Relaxed structures from a DFT study of interstitial H in amorphous In-Sn oxide (In:Sn = 9:1)

They can include metastable forms and reference structures, such as a clean host or a free molecule. Learned potentials proposed many of the starting structures, and made any amorphous part.

A periodic cell (HIn54O93Sn6, charge -1), relaxed in r2SCAN:
154
Lattice="12.5936 0 0 0 12.5936 0 0 0 12.5936" pbc="T T T"
In 4.841 8.963 0.062
In 7.336 11.965 0.142
O 8.114 4.329 0.202
In 10 2.901 0.282
O 0.157 7.034 0.305
O 6.235 7.258 0.302
O 5.225 2.524 0.448
O 1.693 3.343 0.427
O 9.277 11.219 0.488
O 11.336 1.262 0.642
In 10.564 6.638 0.697
In 7.857 8.438 0.839
O 3.196 7.859 0.964
In 0.092 9.079 1.043
In 2.619 12.057 0.977
In 0.384 4.907 1.153
O 1.211 0.888 1.685
O 1.714 10.354 1.66
O 8.683 6.655 1.844
O 10.486 8.569 1.758
In 3.809 5.781 1.856
O 11.715 11.056 1.98
O 4.986 9.766 2.12
O 6.652 12.44 2.127
O 9.649 3.213 2.246
In 7.911 4.71 2.337
Sn 9.81 10.489 2.344
In 5.351 1.679 2.392
O 7.865 9.788 2.408
O 3.668 0.487 2.511
O 12.57 3.147 2.515
O 11.519 5.854 2.497
In 2.104 2.678 2.588
O 1.807 5.484 2.561
In 11.933 1.029 2.734
O 3.985 3.681 2.692
In 3.039 9.027 2.772
O 7.068 2.796 2.881
O 0.76 8.494 3.026
O 6.014 5.533 3.077
O 9.655 12.401 3.229
Sn 6.259 10.764 3.333
In 8.739 1.687 3.402
O 3.977 7.229 3.398
In 9.867 7.334 3.514
In 11.117 4.112 3.734
In 0.453 10.521 3.656
O 9.273 5.154 3.986
In 0.666 6.621 3.992
Sn 5.802 7.261 4.162
O 10.041 9.685 4.232
O 2.532 10.457 4.309
O 12.56 12.427 4.291
O 10.706 2.113 4.399
In 3.199 0.053 4.532
O 2.043 1.875 4.51
In 5.178 4.019 4.531
O 5.077 1.902 4.604
O 7.832 7.33 4.624
O 5.828 9.181 4.656
O 5.159 11.831 4.743
O 11.379 7.162 4.892
O 7.597 10.947 5.026
O 0.171 4.662 5.052
In 9.55 11.636 5.236
H 6.874 4.272 5.381
O 8.444 1.336 5.519
O 1.95 7.481 5.496
In 8.544 5.508 5.847
O 0.055 10.168 5.829
In 6.396 1.058 5.888
O 5.163 6.493 5.869
In 8.148 9.001 5.887
In 1.56 3.2 6.005
O 3.63 4.157 5.982
In 2.055 9.506 6.25
Sn 10.276 2.088 6.401
O 10.136 4.154 6.443
In 11.247 8.664 6.358
In 5.54 10.484 6.418
O 2.287 12.174 6.399
In 0.14 12.403 6.367
In 3.096 6.178 6.598
O 10.616 0.006 6.715
O 12.334 2.076 6.816
O 9.424 7.422 6.813
O 9.705 10.136 6.832
In 11.951 5.259 6.932
O 3.894 9.636 7.149
O 6.241 12.198 7.298
O 1.52 4.941 7.405
O 12.219 7.206 7.464
O 6.74 8.975 7.478
O 6.14 2.416 7.617
O 7.597 5.743 7.624
O 2.352 2.342 7.809
In 5.844 7.042 7.779
In 4.218 3.202 7.969
In 2.523 0.314 8.323
O 1.52 9.255 8.304
O 9.926 1.965 8.393
O 5.197 4.996 8.419
O 3.796 7.128 8.397
O 0.416 12.494 8.531
In 9.944 11.163 8.648
O 11.934 4.208 8.82
In 8.894 7.113 8.818
In 7.08 4.152 8.898
In 11.972 1.742 9.004
In 6.373 0.636 9.059
In 3.45 9.213 9.2
O 11.521 9.882 9.237
O 4.303 0.911 9.306
In 0.431 7.692 9.263
In 1.421 4.155 9.382
O 8.246 12.244 9.4
O 8.892 9.311 9.512
O 5.148 10.528 9.723
O 2.679 11.335 9.744
O 6.865 7.369 9.773
O 7.459 2.36 9.927
O 10.932 6.966 9.895
In 6.885 9.512 9.939
O 3.413 3.824 10.012
O 8.72 5.252 9.975
In 0.649 10.785 10.075
Sn 9.178 1.277 10.215
O 1.511 6.092 10.213
In 4.293 5.825 10.255
O 10.738 12.569 10.295
O 0.746 2.405 10.373
In 10.733 4.834 10.359
O 10.378 2.772 10.841
In 10.453 8.81 10.81
O 6.067 4.6 10.883
O 4.031 7.933 10.892
O 1.231 8.852 10.884
Sn 4.197 12.133 10.879
O 6.077 0.225 11.264
In 7.416 6.064 11.575
O 0.598 12.065 11.784
In 6.87 2.825 11.935
In 2.119 7.228 11.898
O 9.119 7.533 11.944
O 3.049 0.965 11.961
In 3.544 3.174 12.017
O 6.861 9.901 12.104
O 11.576 9.864 12.069
O 8.447 1.327 12.229
In 0.803 1.52 12.244
O 3.563 5.362 12.363
O 3.932 10.891 12.392
In 11.165 11.901 12.388
O 11.177 4.765 12.456

A periodic cell (HIn54O93Sn6, charge -1), relaxed in HSE06:
154
Lattice="12.5936 0 0 0 12.5936 0 0 0 12.5936" pbc="T T T"
In 4.837 8.951 0.056
In 7.33 11.96 0.139
O 8.117 4.329 0.214
In 10.002 2.884 0.286
O 0.133 7.054 0.324
O 6.26 7.282 0.276
O 5.23 2.491 0.43
O 1.7 3.32 0.427
O 9.263 11.269 0.558
O 11.339 1.251 0.661
In 10.572 6.629 0.73
In 7.883 8.434 0.845
O 3.176 7.864 0.931
In 2.66 12.045 0.99
In 0.053 9.092 1.072
In 0.384 4.876 1.17
O 1.222 0.863 1.648
O 1.704 10.363 1.645
In 3.749 5.78 1.836
O 10.435 8.563 1.811
O 8.681 6.632 1.853
O 11.689 11.031 2.041
O 4.94 9.785 2.088
O 6.596 12.393 2.093
O 9.694 3.216 2.247
In 5.398 1.65 2.383
In 7.935 4.69 2.353
O 7.842 9.779 2.412
Sn 9.784 10.49 2.388
O 3.646 0.557 2.509
O 0.032 3.134 2.55
O 1.774 5.543 2.545
O 11.526 5.829 2.502
In 2.155 2.609 2.574
In 11.98 1.043 2.728
O 3.967 3.72 2.678
In 3.029 9.014 2.748
O 7.132 2.744 2.8
O 0.767 8.509 3.025
O 6.067 5.505 3.13
O 4.022 7.224 3.332
Sn 6.223 10.738 3.311
O 9.599 12.376 3.292
In 8.791 1.7 3.423
In 9.829 7.321 3.532
In 11.146 4.11 3.74
In 0.473 10.534 3.65
O 9.292 5.139 4.005
In 0.65 6.641 3.99
Sn 5.811 7.24 4.165
O 9.963 9.681 4.28
O 2.534 10.441 4.289
O 0.074 12.463 4.263
O 10.731 2.119 4.401
In 3.187 0.027 4.522
O 2.115 1.897 4.522
In 5.15 4.038 4.514
O 5.154 1.936 4.567
O 7.83 7.316 4.648
O 5.799 9.16 4.608
O 5.135 11.819 4.685
O 11.374 7.201 4.862
O 0.173 4.676 5.076
O 7.547 10.91 5.075
In 9.48 11.63 5.281
H 6.885 4.24 5.388
O 8.454 1.388 5.537
O 1.966 7.476 5.481
O 0.063 10.164 5.812
In 6.415 1.166 5.927
In 8.535 5.471 5.855
O 5.155 6.49 5.863
In 8.17 8.981 5.9
In 1.572 3.196 6.009
O 3.637 4.175 5.986
In 2.069 9.498 6.23
In 11.243 8.67 6.341
In 0.139 12.395 6.344
Sn 10.304 2.092 6.399
In 5.579 10.51 6.372
O 2.271 12.18 6.379
O 10.148 4.148 6.46
O 10.636 0.028 6.646
In 3.093 6.185 6.601
O 12.352 2.089 6.819
O 9.426 7.418 6.829
O 9.713 10.143 6.872
In 11.962 5.247 6.953
O 3.898 9.735 7.116
O 6.172 12.267 7.265
O 1.54 4.925 7.425
O 12.216 7.206 7.441
O 6.73 8.964 7.441
O 7.594 5.727 7.629
O 6.111 2.462 7.651
O 2.387 2.32 7.79
In 5.857 7.038 7.765
In 4.199 3.248 7.974
In 2.55 0.292 8.29
O 1.553 9.224 8.288
O 9.979 1.947 8.394
O 3.821 7.162 8.357
O 5.18 5.024 8.462
O 0.434 12.493 8.509
In 9.915 11.13 8.704
O 11.941 4.248 8.846
In 8.895 7.109 8.82
In 7.058 4.174 8.932
In 12.001 1.719 8.985
In 6.358 0.642 9.06
In 3.494 9.22 9.139
In 0.44 7.688 9.228
O 4.298 0.873 9.316
O 11.522 9.898 9.264
O 8.244 12.291 9.338
In 1.41 4.173 9.411
O 8.894 9.313 9.563
O 5.161 10.49 9.731
O 2.685 11.319 9.723
O 6.883 7.369 9.763
O 7.448 2.37 9.928
O 10.921 6.961 9.87
O 3.397 3.828 10.027
O 8.718 5.263 9.983
In 6.888 9.483 9.983
In 0.662 10.789 10.053
Sn 9.172 1.295 10.197
O 1.532 6.117 10.204
In 4.277 5.837 10.283
O 10.689 12.556 10.312
O 0.716 2.419 10.376
In 10.72 4.835 10.375
In 10.495 8.778 10.815
O 10.343 2.788 10.851
O 6.074 4.617 10.903
O 3.997 7.936 10.875
O 1.112 8.846 10.879
Sn 4.195 12.108 10.868
O 6.079 0.172 11.242
In 7.435 6.065 11.589
O 0.538 12.062 11.739
In 6.883 2.842 11.947
In 2.072 7.28 11.884
O 3.047 0.935 11.956
In 3.55 3.171 12.028
O 9.147 7.518 11.968
O 6.876 9.895 12.117
O 11.481 9.856 12.149
O 8.436 1.33 12.206
In 0.826 1.488 12.222
O 3.565 5.348 12.363
O 3.921 10.875 12.372
In 11.131 11.903 12.388
O 11.187 4.764 12.463

A periodic cell (HIn54O93Sn6, charge -1), relaxed in r2SCAN:
154
Lattice="12.5936 0 0 0 12.5936 0 0 0 12.5936" pbc="T T T"
In 4.9 8.963 0.036
O 8.236 4.463 0.148
O 6.3 7.223 0.218
In 7.303 11.965 0.167
O 5.162 2.485 0.32
O 0.102 7.161 0.292
In 9.966 2.957 0.395
O 1.722 3.248 0.427
O 9.271 11.344 0.477
O 11.308 1.325 0.682
In 10.573 6.542 0.772
O 3.297 7.865 0.955
In 12.493 9.131 1.032
In 2.536 11.917 1.012
In 0.453 4.798 1.133
In 7.89 8.317 1.065
O 10.313 8.715 1.609
O 1.133 0.755 1.682
In 3.941 5.771 1.78
O 1.604 10.134 1.795
O 4.876 10.01 2.049
O 11.666 11.074 1.975
O 7.276 2.634 2.07
O 8.893 6.608 2.128
O 6.528 12.427 2.092
In 5.375 1.694 2.29
In 7.82 4.768 2.293
O 9.75 3.613 2.362
O 1.915 5.581 2.359
O 7.825 9.965 2.37
Sn 9.716 10.68 2.363
O 3.602 0.506 2.508
O 11.74 5.891 2.491
H 6.458 7.968 2.477
In 2.176 2.458 2.571
O 0.083 3.117 2.589
O 3.97 3.587 2.66
In 11.839 1.029 2.783
In 3.199 9.036 2.789
O 5.874 5.484 2.908
O 12.544 8.393 3.315
Sn 6.188 10.831 3.341
O 9.681 12.56 3.274
O 3.911 7.194 3.435
In 10.388 7.694 3.525
In 8.602 2.183 3.626
In 0.317 10.454 3.722
In 11.269 4.237 3.782
In 0.944 6.578 3.88
Sn 5.872 7.353 4.003
O 9.998 9.713 4.23
O 2.439 10.362 4.301
O 0.122 12.447 4.266
O 5.695 2.144 4.388
O 10.705 2.252 4.417
O 7.826 4.17 4.405
In 5.185 4.148 4.452
In 3.065 12.5 4.5
O 2.204 1.848 4.576
O 5.592 9.277 4.622
O 7.822 7.325 4.746
O 10.594 6.109 4.822
O 5.107 11.978 4.801
O 0.391 4.75 5.027
O 7.534 10.955 5
In 9.401 11.854 5.273
O 1.997 7.494 5.448
O 8.463 1.317 5.59
In 8.734 5.585 5.652
O 5.27 6.303 5.66
In 8.274 9.044 5.845
In 6.363 1.014 5.915
O 0.018 10.205 5.918
In 1.631 3.192 6.015
O 3.705 4.107 5.97
In 2.051 9.511 6.271
Sn 10.33 2.14 6.437
In 5.579 10.473 6.427
O 2.256 12.103 6.417
In 0.148 12.439 6.365
O 10.182 4.147 6.479
In 3.162 6.157 6.524
O 10.679 0.115 6.657
O 12.402 2.128 6.834
In 11.977 5.276 6.871
O 9.614 7.699 6.911
O 9.587 10.397 6.88
In 11.3 9.02 7.037
O 3.871 9.753 7.176
O 12.329 7.233 7.332
O 1.594 4.961 7.402
O 6.774 8.92 7.372
O 6.311 12.17 7.352
O 7.728 5.723 7.467
O 6.148 2.396 7.603
In 5.936 6.978 7.597
O 2.403 2.322 7.814
In 4.262 3.212 7.976
In 2.53 0.279 8.321
O 3.892 7.141 8.268
O 1.498 9.178 8.283
O 9.956 1.992 8.437
O 5.295 5.007 8.377
O 0.419 12.474 8.549
In 8.904 7.102 8.746
O 11.982 4.268 8.803
In 9.82 11.234 8.776
In 7.167 4.166 8.853
In 11.987 1.704 9.029
In 6.354 0.655 9.116
O 11.465 9.874 9.062
In 0.52 7.533 9.232
In 3.461 9.184 9.181
O 4.286 0.868 9.331
In 1.455 4.123 9.348
O 8.216 12.326 9.52
O 8.889 9.359 9.597
O 6.921 7.348 9.684
O 2.654 11.285 9.721
O 10.986 6.977 9.836
O 5.14 10.462 9.772
O 8.787 5.264 9.894
O 7.428 2.405 9.964
O 3.464 3.841 9.955
In 6.874 9.457 10.028
In 0.622 10.722 10.075
In 4.376 5.833 10.239
O 10.736 0.029 10.294
Sn 9.17 1.375 10.269
O 1.545 6.029 10.267
O 0.766 2.398 10.376
In 10.783 4.833 10.366
In 10.433 8.727 10.848
O 1.243 8.798 10.814
O 10.398 2.82 10.919
O 6.121 4.636 10.867
O 4.042 7.891 10.855
Sn 4.148 12.085 10.903
O 6.03 0.14 11.287
In 7.482 6.106 11.486
O 0.581 12.028 11.794
In 3.519 3.152 11.943
In 2.126 7.244 11.939
O 11.592 9.951 11.898
O 3.008 0.891 11.983
O 9.152 7.458 12.027
In 6.92 2.919 12.06
O 8.455 1.39 12.237
In 0.817 1.472 12.244
O 6.876 9.853 12.171
O 3.56 5.349 12.316
O 3.743 10.771 12.334
In 11.133 11.971 12.371
O 11.276 4.758 12.467

A periodic cell (HIn54O93Sn6, charge -1), relaxed in HSE06:
154
Lattice="12.5936 0 0 0 12.5936 0 0 0 12.5936" pbc="T T T"
In 4.904 8.953 0.039
O 8.217 4.455 0.168
O 6.332 7.259 0.201
In 7.293 11.965 0.168
O 5.192 2.454 0.315
O 0.045 7.236 0.304
In 9.968 2.933 0.38
O 1.726 3.208 0.416
O 9.256 11.41 0.542
O 11.317 1.31 0.687
In 10.601 6.526 0.792
O 3.282 7.868 0.925
In 2.586 11.9 1.035
In 7.927 8.312 1.08
In 12.441 9.176 1.054
In 0.45 4.713 1.166
O 1.149 0.718 1.649
O 10.248 8.735 1.647
In 3.914 5.781 1.769
O 1.601 10.131 1.79
O 4.862 9.998 2.045
O 11.649 11.057 2.031
O 7.299 2.608 2.112
O 8.911 6.582 2.127
O 6.502 12.401 2.077
In 5.409 1.676 2.294
O 9.797 3.572 2.328
In 7.844 4.743 2.318
O 1.889 5.623 2.323
O 7.812 9.96 2.381
Sn 9.696 10.688 2.4
O 3.611 0.515 2.514
O 11.76 5.845 2.49
H 6.473 7.92 2.479
In 2.181 2.395 2.569
O 0.112 3.08 2.619
O 3.921 3.59 2.618
In 11.861 1.001 2.768
In 3.194 9.025 2.775
O 5.878 5.443 2.948
O 12.511 8.393 3.322
Sn 6.179 10.813 3.334
O 9.68 12.548 3.319
O 3.934 7.193 3.393
In 10.354 7.707 3.537
In 8.658 2.184 3.632
In 0.332 10.446 3.73
In 11.265 4.228 3.792
In 0.901 6.571 3.861
Sn 5.88 7.336 4.01
O 0.176 12.448 4.246
O 9.953 9.692 4.262
O 2.441 10.343 4.295
O 5.661 2.186 4.391
O 10.729 2.255 4.423
In 5.033 4.141 4.399
O 8.005 4.161 4.377
In 3.079 12.492 4.507
O 2.254 1.858 4.584
O 5.592 9.267 4.6
O 10.605 6.125 4.809
O 7.818 7.314 4.775
O 5.116 11.982 4.761
O 0.392 4.747 5.039
O 7.521 10.942 5.014
In 9.356 11.878 5.311
O 1.989 7.477 5.415
O 8.457 1.338 5.599
In 8.763 5.587 5.661
O 5.24 6.319 5.658
In 8.286 9.047 5.847
In 6.356 1.078 5.914
O 0.032 10.197 5.923
In 1.63 3.179 6.026
O 3.668 4.14 5.972
In 2.056 9.481 6.259
In 0.157 12.432 6.342
Sn 10.365 2.158 6.434
In 5.597 10.485 6.396
O 2.252 12.124 6.399
O 10.228 4.159 6.485
In 3.145 6.178 6.528
O 10.709 0.148 6.592
O 12.425 2.136 6.847
In 12.009 5.283 6.887
O 9.612 7.728 6.94
O 9.589 10.425 6.906
In 11.296 9.039 7.046
O 3.865 9.827 7.142
O 12.319 7.246 7.333
O 6.766 8.917 7.335
O 6.235 12.222 7.319
O 1.611 4.956 7.431
O 7.727 5.715 7.465
O 6.108 2.43 7.61
In 5.944 6.981 7.572
O 2.44 2.303 7.799
In 4.241 3.258 7.979
O 3.917 7.182 8.217
In 2.561 0.259 8.297
O 1.545 9.133 8.278
O 10.009 1.999 8.427
O 5.271 5.037 8.413
O 0.445 12.46 8.524
O 11.998 4.337 8.828
In 8.907 7.092 8.751
In 9.792 11.201 8.823
In 7.142 4.198 8.871
In 12.012 1.655 9.014
In 6.337 0.672 9.099
In 3.511 9.179 9.124
O 11.472 9.882 9.061
In 0.52 7.527 9.219
O 4.282 0.83 9.347
In 1.443 4.142 9.386
O 8.213 12.388 9.437
O 6.953 7.357 9.683
O 8.895 9.385 9.66
O 2.666 11.266 9.707
O 10.966 6.978 9.821
O 5.154 10.416 9.783
O 7.416 2.425 9.941
O 8.784 5.268 9.898
O 3.448 3.84 9.983
In 0.636 10.725 10.044
In 6.885 9.434 10.084
Sn 9.16 1.403 10.229
O 10.695 0.035 10.281
In 4.365 5.831 10.285
O 1.557 6.057 10.287
O 0.735 2.403 10.37
In 10.774 4.836 10.374
O 4.001 7.883 10.841
O 1.113 8.801 10.815
O 10.361 2.841 10.918
O 6.133 4.659 10.876
In 10.466 8.699 10.858
Sn 4.155 12.053 10.894
O 6.037 0.092 11.263
In 7.506 6.108 11.504
O 0.516 12.03 11.726
In 2.066 7.312 11.938
O 3.02 0.851 11.988
In 6.929 2.932 12.043
In 3.541 3.153 11.976
O 9.183 7.437 12.045
O 11.494 9.972 11.956
In 0.856 1.427 12.213
O 8.446 1.402 12.195
O 6.878 9.861 12.191
O 3.601 5.318 12.334
O 3.75 10.757 12.331
In 11.088 11.992 12.345
O 11.303 4.758 12.464
